Relaxed structures from a DFT study of Zn at the Σ27 (115)[1-10] symmetric tilt grain boundary in fcc Cu

They can include metastable forms and reference structures, such as a clean host or a free molecule. Learned potentials proposed many of the starting structures, and made any amorphous part.

A periodic cell (Cu215Zn), relaxed in r2SCAN with the first 30 atoms held:
216
Lattice="7.5851 0 0 0 13.1378 0 0 0 24.9664" pbc="T T T"
Cu 0 7.559 0.283
Cu 2.528 7.559 0.283
Cu 5.057 7.559 0.283
Cu 1.264 2.945 0.716
Cu 3.793 2.945 0.716
Cu 6.321 2.945 0.716
Cu 1.264 5.498 1.005
Cu 3.793 5.498 1.005
Cu 6.321 5.498 1.005
Cu 0 10.713 0.956
Cu 2.528 10.713 0.956
Cu 5.057 10.713 0.956
Cu 1.264 12.79 1.396
Cu 3.793 12.79 1.396
Cu 6.321 12.79 1.396
Cu 1.264 6.221 23.57
Cu 3.793 6.221 23.57
Cu 6.321 6.221 23.57
Cu 0 4.144 24.01
Cu 2.528 4.144 24.01
Cu 5.057 4.144 24.01
Cu 1.264 12.067 23.961
Cu 3.793 12.067 23.961
Cu 6.321 12.067 23.961
Cu 1.264 9.514 24.25
Cu 3.793 9.514 24.25
Cu 6.321 9.514 24.25
Cu 0 0.99 24.683
Cu 2.528 0.99 24.683
Cu 5.057 0.99 24.683
Cu 1.262 8.718 2.035
Cu 3.79 8.718 2.035
Cu 6.319 8.718 2.035
Cu 0.003 1.59 2.288
Cu 2.531 1.59 2.287
Cu 5.06 1.59 2.288
Cu 2.526 4.088 2.633
Cu 5.055 4.089 2.634
Cu 7.583 4.088 2.634
Cu 2.522 6.68 3.006
Cu 5.051 6.68 3.006
Cu 7.579 6.679 3.006
Cu 1.263 10.971 3.088
Cu 3.791 10.971 3.086
Cu 6.32 10.971 3.087
Cu 1.266 0.128 3.816
Cu 3.794 0.129 3.816
Cu 6.323 0.128 3.816
Cu 1.262 2.541 4.234
Cu 3.79 2.541 4.234
Cu 6.318 2.541 4.234
Cu 2.522 9.142 4.174
Cu 5.051 9.142 4.174
Cu 7.579 9.141 4.173
Cu 1.257 4.977 4.602
Cu 3.785 4.979 4.601
Cu 6.314 4.978 4.602
Cu 1.251 7.338 5.239
Cu 3.78 7.338 5.24
Cu 6.308 7.338 5.239
Cu 2.527 11.623 5.161
Cu 5.051 11.623 5.16
Cu 7.582 11.623 5.162
Cu 2.524 0.902 5.812
Cu 5.05 0.902 5.812
Cu 7.58 0.901 5.812
Cu 2.519 3.288 6.238
Cu 5.045 3.289 6.238
Cu 7.575 3.288 6.24
Cu 1.254 9.858 6.246
Cu 3.782 9.858 6.247
Cu 6.31 9.858 6.246
Cu 2.512 5.674 6.668
Cu 5.041 5.675 6.668
Cu 7.569 5.675 6.667
Cu 1.261 12.37 7.235
Cu 3.785 12.374 7.247
Cu 6.307 12.37 7.235
Cu 2.511 8.089 7.324
Cu 5.038 8.089 7.324
Cu 7.567 8.088 7.323
Cu 1.257 1.603 7.872
Cu 3.78 1.595 7.88
Cu 6.302 1.603 7.872
Cu 1.246 4.036 8.244
Cu 3.774 4.033 8.244
Cu 6.303 4.036 8.244
Cu 2.515 10.57 8.323
Cu 5.041 10.57 8.323
Cu 7.571 10.561 8.318
Cu 1.241 6.444 8.666
Cu 3.769 6.444 8.667
Cu 6.298 6.444 8.666
Cu 1.245 8.732 9.405
Cu 3.772 8.736 9.406
Cu 6.3 8.733 9.405
Cu 2.525 13.027 9.489
Cu 5.033 13.027 9.489
Zn 7.571 13.028 9.495
Cu 2.512 2.487 9.848
Cu 5.038 2.487 9.848
Cu 7.568 2.499 9.851
Cu 2.504 4.981 10.193
Cu 5.031 4.981 10.192
Cu 7.56 4.986 10.194
Cu 1.252 10.969 10.476
Cu 3.775 10.981 10.47
Cu 6.297 10.969 10.476
Cu 1.245 6.912 11.095
Cu 3.772 6.912 11.093
Cu 6.299 6.912 11.094
Cu 1.255 1.098 11.5
Cu 3.777 1.086 11.486
Cu 6.299 1.098 11.5
Cu 2.507 8.982 11.545
Cu 5.033 8.982 11.545
Cu 7.563 8.982 11.544
Cu 1.239 3.636 11.77
Cu 3.767 3.63 11.767
Cu 6.295 3.635 11.769
Cu 2.511 12.166 12.209
Cu 5.037 12.166 12.209
Cu 7.567 12.164 12.214
Cu 2.511 5.58 12.775
Cu 5.038 5.58 12.775
Cu 7.567 5.583 12.775
Cu 1.24 10.203 13.201
Cu 3.768 10.203 13.202
Cu 6.296 10.203 13.201
Cu 2.505 2.457 13.457
Cu 5.031 2.457 13.457
Cu 7.561 2.454 13.454
Cu 1.25 7.641 13.5
Cu 3.778 7.64 13.501
Cu 6.306 7.642 13.5
Cu 1.244 0.372 13.888
Cu 3.772 0.374 13.884
Cu 6.301 0.372 13.888
Cu 1.246 4.444 14.54
Cu 3.775 4.445 14.541
Cu 6.303 4.444 14.539
Cu 2.503 11.565 14.771
Cu 5.03 11.565 14.771
Cu 7.559 11.564 14.773
Cu 2.512 9.066 15.12
Cu 5.041 9.066 15.12
Cu 7.569 9.067 15.12
Cu 2.516 6.481 15.502
Cu 5.045 6.481 15.502
Cu 7.573 6.481 15.501
Cu 1.242 2.183 15.584
Cu 3.77 2.182 15.585
Cu 6.299 2.183 15.584
Cu 1.237 13.023 16.306
Cu 3.765 13.023 16.305
Cu 6.293 13.023 16.305
Cu 2.513 4.01 16.673
Cu 5.042 4.01 16.673
Cu 7.57 4.01 16.673
Cu 1.247 10.614 16.721
Cu 3.775 10.614 16.721
Cu 6.303 10.614 16.721
Cu 1.254 8.18 17.091
Cu 3.783 8.18 17.091
Cu 6.311 8.18 17.091
Cu 2.509 1.522 17.658
Cu 5.037 1.522 17.658
Cu 7.565 1.522 17.658
Cu 1.258 5.82 17.724
Cu 3.786 5.82 17.725
Cu 6.314 5.82 17.725
Cu 2.51 12.247 18.303
Cu 5.038 12.247 18.303
Cu 7.567 12.246 18.303
Cu 1.254 3.289 18.734
Cu 3.782 3.289 18.735
Cu 6.31 3.289 18.735
Cu 2.519 9.863 18.727
Cu 5.047 9.863 18.727
Cu 7.575 9.863 18.726
Cu 2.526 7.478 19.154
Cu 5.055 7.478 19.154
Cu 7.583 7.478 19.154
Cu 1.25 0.767 19.737
Cu 3.778 0.767 19.737
Cu 6.306 0.767 19.737
Cu 2.527 5.062 19.801
Cu 5.055 5.062 19.801
Cu 7.584 5.062 19.801
Cu 1.254 11.546 20.367
Cu 3.783 11.546 20.366
Cu 6.311 11.546 20.366
Cu 1.262 9.111 20.731
Cu 3.79 9.111 20.731
Cu 6.319 9.111 20.731
Cu 2.522 2.573 20.798
Cu 5.05 2.573 20.798
Cu 7.579 2.573 20.798
Cu 1.271 6.701 21.149
Cu 3.799 6.701 21.149
Cu 6.328 6.701 21.149
Cu 1.264 4.406 21.878
Cu 3.792 4.406 21.878
Cu 6.321 4.406 21.878
Cu 2.521 0.107 21.966
Cu 5.049 0.107 21.965
Cu 7.578 0.107 21.966
Cu 2.525 10.655 22.333
Cu 5.054 10.655 22.333
Cu 7.582 10.656 22.333
Cu 0.005 8.16 22.678
Cu 2.533 8.16 22.678
Cu 5.061 8.16 22.678
Cu 1.262 2.149 22.933
Cu 3.79 2.149 22.933
Cu 6.318 2.149 22.933

A periodic cell (Cu215Zn), relaxed in r2SCAN with the first 30 atoms held:
216
Lattice="7.5851 0 0 0 13.1378 0 0 0 24.9664" pbc="T T T"
Cu 0 7.559 0.283
Cu 2.528 7.559 0.283
Cu 5.057 7.559 0.283
Cu 1.264 2.945 0.716
Cu 3.793 2.945 0.716
Cu 6.321 2.945 0.716
Cu 1.264 5.498 1.005
Cu 3.793 5.498 1.005
Cu 6.321 5.498 1.005
Cu 0 10.713 0.956
Cu 2.528 10.713 0.956
Cu 5.057 10.713 0.956
Cu 1.264 12.79 1.396
Cu 3.793 12.79 1.396
Cu 6.321 12.79 1.396
Cu 1.264 6.221 23.57
Cu 3.793 6.221 23.57
Cu 6.321 6.221 23.57
Cu 0 4.144 24.01
Cu 2.528 4.144 24.01
Cu 5.057 4.144 24.01
Cu 1.264 12.067 23.961
Cu 3.793 12.067 23.961
Cu 6.321 12.067 23.961
Cu 1.264 9.514 24.25
Cu 3.793 9.514 24.25
Cu 6.321 9.514 24.25
Cu 0 0.99 24.683
Cu 2.528 0.99 24.683
Cu 5.057 0.99 24.683
Cu 1.262 8.719 2.033
Cu 3.79 8.719 2.033
Cu 6.319 8.719 2.033
Cu 0.003 1.591 2.288
Cu 2.531 1.591 2.287
Cu 5.06 1.591 2.288
Cu 2.526 4.089 2.634
Cu 5.055 4.089 2.634
Cu 7.583 4.089 2.634
Cu 2.522 6.68 3.004
Cu 5.051 6.68 3.005
Cu 7.579 6.68 3.005
Cu 1.263 10.972 3.087
Cu 3.791 10.972 3.087
Cu 6.32 10.972 3.087
Cu 1.265 0.13 3.816
Cu 3.794 0.13 3.815
Cu 6.322 0.13 3.815
Cu 1.262 2.543 4.235
Cu 3.789 2.543 4.234
Cu 6.318 2.543 4.234
Cu 2.522 9.141 4.169
Cu 5.051 9.142 4.17
Cu 7.579 9.142 4.17
Cu 1.257 4.979 4.602
Cu 3.785 4.98 4.602
Cu 6.314 4.979 4.602
Cu 1.251 7.339 5.237
Cu 3.779 7.339 5.237
Cu 6.308 7.339 5.237
Cu 2.525 11.626 5.16
Cu 5.053 11.626 5.159
Cu 7.581 11.626 5.16
Cu 2.523 0.906 5.809
Cu 5.051 0.906 5.808
Cu 7.579 0.906 5.809
Cu 2.518 3.293 6.24
Cu 5.046 3.292 6.239
Cu 7.575 3.293 6.24
Cu 1.254 9.858 6.237
Cu 3.782 9.858 6.238
Cu 6.31 9.858 6.239
Cu 2.512 5.679 6.669
Cu 5.04 5.679 6.668
Cu 7.569 5.679 6.669
Cu 1.256 12.379 7.235
Cu 3.786 12.379 7.235
Cu 6.311 12.379 7.234
Cu 2.51 8.093 7.321
Cu 5.038 8.092 7.32
Cu 7.567 8.093 7.321
Cu 1.25 1.604 7.871
Cu 3.781 1.604 7.871
Cu 6.306 1.605 7.87
Cu 1.246 4.042 8.246
Cu 3.775 4.042 8.245
Cu 6.301 4.043 8.245
Cu 2.513 10.576 8.308
Cu 5.042 10.576 8.308
Cu 7.57 10.576 8.308
Cu 1.241 6.452 8.669
Cu 3.769 6.452 8.669
Cu 6.298 6.452 8.669
Cu 1.243 8.746 9.398
Cu 3.772 8.747 9.398
Cu 6.3 8.747 9.398
Cu 2.522 13.028 9.446
Cu 7.562 13.027 9.446
Cu 5.043 13.037 9.465
Cu 2.517 2.492 9.838
Cu 5.039 2.488 9.842
Cu 7.561 2.492 9.838
Cu 2.503 4.991 10.197
Cu 5.031 4.99 10.197
Cu 7.559 4.991 10.197
Cu 1.247 11.001 10.446
Cu 3.777 11.003 10.446
Cu 6.302 11.002 10.446
Cu 1.244 6.931 11.095
Cu 3.772 6.931 11.093
Cu 6.301 6.931 11.093
Zn 1.247 1.053 11.464
Cu 3.787 1.062 11.472
Cu 6.294 1.062 11.473
Cu 2.506 9.012 11.531
Cu 5.034 9.01 11.531
Cu 7.562 9.012 11.532
Cu 1.238 3.634 11.767
Cu 3.768 3.624 11.761
Cu 6.294 3.623 11.762
Cu 2.515 12.129 12.222
Cu 5.038 12.138 12.216
Cu 7.56 12.128 12.222
Cu 2.511 5.579 12.766
Cu 5.038 5.58 12.764
Cu 7.565 5.579 12.766
Cu 1.239 10.183 13.222
Cu 3.769 10.183 13.22
Cu 6.294 10.183 13.22
Cu 2.508 2.46 13.462
Cu 5.032 2.45 13.451
Cu 7.557 2.46 13.462
Cu 1.249 7.635 13.501
Cu 3.778 7.636 13.5
Cu 6.306 7.637 13.5
Cu 1.245 0.367 13.889
Cu 3.773 0.367 13.881
Cu 6.299 0.367 13.881
Cu 1.246 4.445 14.534
Cu 3.777 4.446 14.534
Cu 6.301 4.446 14.534
Cu 2.503 11.559 14.777
Cu 5.03 11.56 14.776
Cu 7.559 11.559 14.777
Cu 2.512 9.055 15.131
Cu 5.04 9.056 15.131
Cu 7.568 9.056 15.131
Cu 2.516 6.476 15.505
Cu 5.044 6.478 15.504
Cu 7.572 6.476 15.505
Cu 1.242 2.18 15.584
Cu 3.772 2.18 15.582
Cu 6.297 2.18 15.582
Cu 1.237 13.02 16.308
Cu 3.765 13.021 16.304
Cu 6.293 13.021 16.304
Cu 2.514 4.009 16.668
Cu 5.042 4.009 16.668
Cu 7.57 4.009 16.668
Cu 1.246 10.611 16.725
Cu 3.774 10.611 16.725
Cu 6.303 10.611 16.725
Cu 1.254 8.176 17.098
Cu 3.782 8.176 17.099
Cu 6.31 8.176 17.099
Cu 2.509 1.521 17.657
Cu 5.037 1.52 17.657
Cu 7.565 1.521 17.657
Cu 1.258 5.815 17.727
Cu 3.786 5.816 17.728
Cu 6.314 5.816 17.728
Cu 2.51 12.245 18.303
Cu 5.038 12.245 18.303
Cu 7.566 12.245 18.303
Cu 1.254 3.289 18.731
Cu 3.782 3.289 18.732
Cu 6.31 3.289 18.732
Cu 2.518 9.861 18.73
Cu 5.046 9.861 18.73
Cu 7.575 9.86 18.73
Cu 2.526 7.475 19.158
Cu 5.054 7.476 19.158
Cu 7.583 7.475 19.158
Cu 1.25 0.765 19.736
Cu 3.778 0.766 19.736
Cu 6.306 0.766 19.736
Cu 2.527 5.059 19.803
Cu 5.055 5.059 19.804
Cu 7.584 5.059 19.803
Cu 1.254 11.544 20.366
Cu 3.783 11.545 20.367
Cu 6.311 11.545 20.367
Cu 1.262 9.109 20.733
Cu 3.79 9.109 20.733
Cu 6.319 9.11 20.733
Cu 2.522 2.572 20.796
Cu 5.05 2.572 20.796
Cu 7.579 2.572 20.796
Cu 1.27 6.698 21.151
Cu 3.799 6.698 21.151
Cu 6.327 6.698 21.151
Cu 1.264 4.404 21.879
Cu 3.792 4.404 21.879
Cu 6.321 4.404 21.879
Cu 2.521 0.106 21.965
Cu 5.049 0.107 21.965
Cu 7.578 0.106 21.965
Cu 2.525 10.655 22.334
Cu 5.054 10.655 22.334
Cu 7.582 10.655 22.333
Cu 0.004 8.159 22.679
Cu 2.533 8.159 22.679
Cu 5.061 8.159 22.679
Cu 1.262 2.148 22.932
Cu 3.79 2.148 22.932
Cu 6.319 2.148 22.932

A periodic cell (Cu215Zn), relaxed in r2SCAN with the first 30 atoms held:
216
Lattice="7.5851 0 0 0 13.1378 0 0 0 24.9664" pbc="T T T"
Cu 0 7.559 0.283
Cu 2.528 7.559 0.283
Cu 5.057 7.559 0.283
Cu 1.264 2.945 0.716
Cu 3.793 2.945 0.716
Cu 6.321 2.945 0.716
Cu 1.264 5.498 1.005
Cu 3.793 5.498 1.005
Cu 6.321 5.498 1.005
Cu 0 10.713 0.956
Cu 2.528 10.713 0.956
Cu 5.057 10.713 0.956
Cu 1.264 12.79 1.396
Cu 3.793 12.79 1.396
Cu 6.321 12.79 1.396
Cu 1.264 6.221 23.57
Cu 3.793 6.221 23.57
Cu 6.321 6.221 23.57
Cu 0 4.144 24.01
Cu 2.528 4.144 24.01
Cu 5.057 4.144 24.01
Cu 1.264 12.067 23.961
Cu 3.793 12.067 23.961
Cu 6.321 12.067 23.961
Cu 1.264 9.514 24.25
Cu 3.793 9.514 24.25
Cu 6.321 9.514 24.25
Cu 0 0.99 24.683
Cu 2.528 0.99 24.683
Cu 5.057 0.99 24.683
Cu 1.262 8.719 2.032
Cu 3.79 8.719 2.031
Cu 6.319 8.719 2.032
Cu 0.003 1.59 2.288
Cu 2.531 1.59 2.287
Cu 5.06 1.59 2.288
Cu 2.526 4.088 2.633
Cu 5.055 4.089 2.633
Cu 7.583 4.088 2.633
Cu 2.522 6.68 3.003
Cu 5.051 6.68 3.005
Cu 7.579 6.68 3.004
Cu 1.263 10.972 3.089
Cu 3.791 10.972 3.089
Cu 6.32 10.972 3.089
Cu 1.266 0.129 3.818
Cu 3.793 0.13 3.817
Cu 6.323 0.13 3.817
Cu 1.261 2.541 4.234
Cu 3.789 2.542 4.234
Cu 6.318 2.542 4.234
Cu 2.522 9.139 4.168
Cu 5.051 9.139 4.167
Cu 7.579 9.139 4.168
Cu 1.257 4.978 4.6
Cu 3.785 4.978 4.601
Cu 6.314 4.978 4.601
Cu 1.251 7.337 5.237
Cu 3.78 7.337 5.238
Cu 6.308 7.337 5.238
Cu 2.525 11.626 5.166
Cu 5.053 11.627 5.164
Cu 7.581 11.626 5.166
Cu 2.523 0.904 5.814
Cu 5.051 0.905 5.812
Cu 7.58 0.904 5.814
Cu 2.517 3.29 6.239
Cu 5.045 3.291 6.238
Cu 7.574 3.29 6.239
Cu 1.253 9.852 6.235
Cu 3.784 9.853 6.234
Cu 6.308 9.853 6.234
Cu 2.513 5.676 6.666
Cu 5.041 5.676 6.668
Cu 7.569 5.675 6.666
Cu 1.255 12.378 7.245
Cu 3.785 12.379 7.244
Cu 6.311 12.38 7.244
Cu 2.51 8.089 7.321
Cu 5.039 8.09 7.322
Cu 7.567 8.089 7.321
Cu 1.251 1.601 7.878
Cu 3.781 1.602 7.876
Cu 6.306 1.603 7.876
Cu 1.245 4.035 8.244
Cu 3.773 4.036 8.244
Cu 6.302 4.037 8.244
Cu 2.52 10.565 8.299
Cu 5.042 10.571 8.309
Cu 7.564 10.566 8.299
Cu 1.241 6.442 8.665
Cu 3.769 6.447 8.667
Cu 6.298 6.447 8.667
Cu 1.243 8.73 9.402
Cu 3.773 8.739 9.404
Cu 6.299 8.739 9.405
Cu 5.042 13.035 9.479
Cu 2.524 13.053 9.471
Cu 7.56 13.053 9.471
Cu 2.51 2.488 9.847
Cu 5.039 2.487 9.846
Cu 7.567 2.489 9.847
Cu 2.503 4.983 10.193
Cu 5.031 4.983 10.192
Cu 7.559 4.983 10.193
Zn 1.247 11.003 10.451
Cu 3.784 10.994 10.456
Cu 6.295 10.994 10.457
Cu 1.243 6.913 11.093
Cu 3.774 6.915 11.092
Cu 6.298 6.915 11.092
Cu 1.248 1.084 11.483
Cu 3.778 1.083 11.482
Cu 6.303 1.082 11.482
Cu 5.034 8.992 11.541
Cu 2.51 8.979 11.55
Cu 7.558 8.979 11.55
Cu 1.239 3.631 11.765
Cu 3.768 3.628 11.763
Cu 6.295 3.628 11.763
Cu 2.518 12.165 12.219
Cu 5.039 12.161 12.211
Cu 7.561 12.164 12.22
Cu 2.511 5.578 12.771
Cu 5.038 5.578 12.77
Cu 7.566 5.578 12.771
Cu 1.241 10.196 13.214
Cu 3.77 10.199 13.209
Cu 6.295 10.199 13.209
Cu 2.504 2.454 13.452
Cu 5.032 2.457 13.453
Cu 7.561 2.454 13.452
Cu 1.25 7.636 13.502
Cu 3.779 7.638 13.501
Cu 6.305 7.638 13.502
Cu 1.245 0.374 13.886
Cu 3.776 0.376 13.886
Cu 6.3 0.375 13.885
Cu 1.246 4.445 14.537
Cu 3.775 4.445 14.538
Cu 6.303 4.445 14.538
Cu 2.503 11.567 14.773
Cu 5.031 11.567 14.774
Cu 7.559 11.566 14.773
Cu 2.513 9.064 15.123
Cu 5.041 9.064 15.125
Cu 7.568 9.064 15.123
Cu 2.516 6.48 15.503
Cu 5.044 6.48 15.504
Cu 7.573 6.48 15.503
Cu 1.241 2.184 15.582
Cu 3.769 2.184 15.582
Cu 6.298 2.184 15.582
Cu 1.236 13.025 16.306
Cu 3.764 13.025 16.305
Cu 6.293 13.025 16.305
Cu 2.513 4.011 16.671
Cu 5.042 4.01 16.672
Cu 7.57 4.011 16.671
Cu 1.246 10.614 16.721
Cu 3.774 10.615 16.722
Cu 6.303 10.615 16.721
Cu 1.254 8.18 17.093
Cu 3.783 8.18 17.094
Cu 6.311 8.18 17.094
Cu 2.508 1.523 17.657
Cu 5.037 1.523 17.657
Cu 7.565 1.523 17.657
Cu 1.257 5.819 17.726
Cu 3.786 5.819 17.726
Cu 6.314 5.819 17.726
Cu 2.51 12.247 18.302
Cu 5.038 12.248 18.302
Cu 7.566 12.247 18.302
Cu 1.253 3.29 18.734
Cu 3.781 3.29 18.734
Cu 6.31 3.29 18.734
Cu 2.518 9.863 18.727
Cu 5.047 9.864 18.727
Cu 7.575 9.863 18.727
Cu 2.526 7.478 19.155
Cu 5.055 7.478 19.155
Cu 7.583 7.478 19.155
Cu 1.25 0.767 19.736
Cu 3.778 0.767 19.736
Cu 6.306 0.767 19.736
Cu 2.526 5.061 19.802
Cu 5.055 5.061 19.802
Cu 7.583 5.062 19.802
Cu 1.254 11.546 20.366
Cu 3.783 11.546 20.366
Cu 6.311 11.546 20.366
Cu 1.262 9.111 20.732
Cu 3.79 9.111 20.731
Cu 6.319 9.111 20.731
Cu 2.522 2.573 20.797
Cu 5.05 2.573 20.797
Cu 7.579 2.573 20.797
Cu 3.799 6.7 21.15
Cu 6.327 6.7 21.15
Cu 1.27 6.7 21.15
Cu 1.264 4.405 21.879
Cu 3.792 4.405 21.878
Cu 6.32 4.405 21.878
Cu 2.521 0.107 21.965
Cu 5.05 0.108 21.965
Cu 7.578 0.107 21.965
Cu 2.525 10.656 22.333
Cu 5.054 10.656 22.333
Cu 7.582 10.656 22.332
Cu 0.004 8.16 22.678
Cu 2.533 8.16 22.679
Cu 5.061 8.16 22.679
Cu 1.262 2.148 22.932
Cu 3.79 2.149 22.933
Cu 6.318 2.148 22.932

A periodic cell (Cu215Zn), relaxed in r2SCAN with the first 30 atoms held:
216
Lattice="7.5851 0 0 0 13.1378 0 0 0 24.9664" pbc="T T T"
Cu 0 7.559 0.283
Cu 2.528 7.559 0.283
Cu 5.057 7.559 0.283
Cu 1.264 2.945 0.716
Cu 3.793 2.945 0.716
Cu 6.321 2.945 0.716
Cu 1.264 5.498 1.005
Cu 3.793 5.498 1.005
Cu 6.321 5.498 1.005
Cu 0 10.713 0.956
Cu 2.528 10.713 0.956
Cu 5.057 10.713 0.956
Cu 1.264 12.79 1.396
Cu 3.793 12.79 1.396
Cu 6.321 12.79 1.396
Cu 1.264 6.221 23.57
Cu 3.793 6.221 23.57
Cu 6.321 6.221 23.57
Cu 0 4.144 24.01
Cu 2.528 4.144 24.01
Cu 5.057 4.144 24.01
Cu 1.264 12.067 23.961
Cu 3.793 12.067 23.961
Cu 6.321 12.067 23.961
Cu 1.264 9.514 24.25
Cu 3.793 9.514 24.25
Cu 6.321 9.514 24.25
Cu 0 0.99 24.683
Cu 2.528 0.99 24.683
Cu 5.057 0.99 24.683
Cu 1.262 8.72 2.032
Cu 3.79 8.72 2.032
Cu 6.319 8.72 2.032
Cu 0.003 1.59 2.288
Cu 2.531 1.59 2.288
Cu 5.059 1.59 2.288
Cu 2.526 4.088 2.633
Cu 5.055 4.088 2.633
Cu 7.583 4.088 2.633
Cu 2.523 6.679 3.002
Cu 5.051 6.68 3.003
Cu 7.579 6.679 3.002
Cu 1.263 10.973 3.089
Cu 3.791 10.973 3.089
Cu 6.319 10.973 3.089
Cu 1.265 0.13 3.818
Cu 3.793 0.131 3.818
Cu 6.322 0.13 3.818
Cu 1.261 2.542 4.235
Cu 3.789 2.542 4.235
Cu 6.318 2.542 4.235
Cu 2.522 9.14 4.167
Cu 5.051 9.14 4.167
Cu 7.579 9.14 4.168
Cu 1.257 4.978 4.6
Cu 3.785 4.978 4.6
Cu 6.314 4.978 4.6
Cu 1.251 7.337 5.233
Cu 3.78 7.337 5.234
Cu 6.308 7.337 5.234
Cu 2.524 11.628 5.165
Cu 5.053 11.628 5.165
Cu 7.581 11.627 5.166
Cu 2.522 0.905 5.814
Cu 5.051 0.905 5.814
Cu 7.579 0.904 5.816
Cu 2.517 3.291 6.24
Cu 5.046 3.291 6.24
Cu 7.574 3.29 6.24
Cu 1.253 9.855 6.234
Cu 3.782 9.854 6.233
Cu 6.31 9.854 6.234
Cu 2.512 5.677 6.665
Cu 5.041 5.676 6.665
Cu 7.569 5.676 6.665
Cu 1.256 12.379 7.245
Cu 3.784 12.381 7.245
Cu 6.311 12.38 7.245
Cu 2.51 8.089 7.316
Cu 5.039 8.089 7.316
Cu 7.567 8.088 7.315
Cu 1.251 1.603 7.88
Cu 3.779 1.604 7.877
Cu 6.307 1.603 7.879
Cu 1.245 4.04 8.245
Cu 3.774 4.041 8.244
Cu 6.302 4.04 8.245
Cu 2.515 10.57 8.3
Cu 5.04 10.57 8.3
Cu 7.569 10.569 8.301
Cu 1.241 6.449 8.665
Cu 3.769 6.45 8.665
Cu 6.298 6.449 8.665
Cu 1.242 8.74 9.394
Cu 3.771 8.743 9.394
Cu 6.299 8.74 9.394
Cu 2.514 13.041 9.475
Cu 5.04 13.041 9.475
Cu 7.569 13.041 9.463
Cu 2.511 2.494 9.844
Cu 5.037 2.494 9.844
Cu 7.567 2.494 9.846
Cu 2.503 4.991 10.194
Cu 5.032 4.991 10.194
Cu 7.56 4.991 10.194
Cu 1.255 10.991 10.431
Cu 3.775 10.997 10.441
Cu 6.294 10.99 10.431
Cu 1.244 6.928 11.092
Cu 3.772 6.927 11.091
Cu 6.3 6.928 11.092
Cu 1.257 1.099 11.482
Cu 3.775 1.082 11.478
Cu 6.293 1.098 11.482
Cu 2.507 9.005 11.528
Cu 5.032 9.005 11.529
Cu 7.562 9.006 11.53
Cu 1.238 3.636 11.765
Cu 3.767 3.632 11.762
Cu 6.295 3.636 11.765
Cu 2.518 12.153 12.202
Cu 5.03 12.152 12.202
Zn 7.567 12.159 12.19
Cu 2.51 5.584 12.768
Cu 5.037 5.584 12.768
Cu 7.566 5.585 12.768
Cu 1.245 10.183 13.218
Cu 3.768 10.195 13.208
Cu 6.29 10.183 13.218
Cu 5.031 2.457 13.45
Cu 7.561 2.452 13.448
Cu 2.505 2.457 13.45
Cu 1.25 7.64 13.499
Cu 3.778 7.644 13.497
Cu 6.306 7.64 13.499
Cu 1.254 0.374 13.887
Cu 3.774 0.371 13.877
Cu 6.294 0.374 13.888
Cu 1.246 4.445 14.532
Cu 3.775 4.446 14.533
Cu 6.303 4.446 14.532
Cu 2.505 11.563 14.774
Cu 5.03 11.562 14.774
Cu 7.56 11.559 14.783
Cu 2.513 9.061 15.128
Cu 5.038 9.061 15.128
Cu 7.568 9.059 15.129
Cu 2.515 6.48 15.5
Cu 5.044 6.48 15.501
Cu 7.572 6.478 15.503
Cu 1.24 2.184 15.58
Cu 3.77 2.183 15.578
Cu 6.299 2.184 15.58
Cu 1.237 13.024 16.305
Cu 3.765 13.025 16.302
Cu 6.294 13.024 16.305
Cu 2.513 4.011 16.667
Cu 5.042 4.011 16.667
Cu 7.57 4.012 16.667
Cu 1.248 10.613 16.725
Cu 3.774 10.614 16.726
Cu 6.301 10.613 16.725
Cu 1.254 8.178 17.096
Cu 3.782 8.179 17.097
Cu 6.31 8.178 17.096
Cu 2.508 1.524 17.655
Cu 5.037 1.524 17.655
Cu 7.565 1.524 17.656
Cu 1.257 5.818 17.726
Cu 3.786 5.818 17.725
Cu 6.314 5.818 17.727
Cu 2.51 12.248 18.302
Cu 5.038 12.248 18.302
Cu 7.567 12.247 18.302
Cu 1.253 3.291 18.731
Cu 3.782 3.291 18.731
Cu 6.31 3.291 18.731
Cu 2.518 9.863 18.73
Cu 5.046 9.863 18.73
Cu 7.575 9.862 18.728
Cu 2.526 7.477 19.156
Cu 5.054 7.477 19.156
Cu 7.583 7.476 19.157
Cu 1.25 0.767 19.735
Cu 3.778 0.768 19.735
Cu 6.307 0.767 19.735
Cu 2.526 5.061 19.802
Cu 5.055 5.061 19.802
Cu 7.583 5.061 19.803
Cu 1.255 11.546 20.366
Cu 3.783 11.547 20.366
Cu 6.311 11.546 20.366
Cu 1.261 9.111 20.732
Cu 3.79 9.111 20.733
Cu 6.319 9.111 20.732
Cu 2.522 2.573 20.796
Cu 5.051 2.573 20.796
Cu 7.579 2.573 20.796
Cu 1.27 6.699 21.151
Cu 3.798 6.7 21.15
Cu 6.327 6.7 21.151
Cu 1.264 4.404 21.879
Cu 3.792 4.404 21.879
Cu 6.32 4.404 21.879
Cu 2.521 0.107 21.965
Cu 5.05 0.108 21.964
Cu 7.578 0.107 21.964
Cu 2.525 10.656 22.333
Cu 5.054 10.656 22.333
Cu 7.582 10.656 22.333
Cu 0.004 8.16 22.679
Cu 2.533 8.16 22.679
Cu 5.061 8.16 22.679
Cu 1.262 2.148 22.932
Cu 3.79 2.148 22.932
Cu 6.319 2.148 22.932
